Q: What does MACE-MPA-0 (machine-learned potential) give for MoKRbCl4Br2 [No. 5] (ε_[001] = +1.2%, uniaxial)?
A: The E(ε) − E(0) is 0.189 meV atom⁻¹ and the uniaxial stress σ (positive in tension) is 0.150 GPa.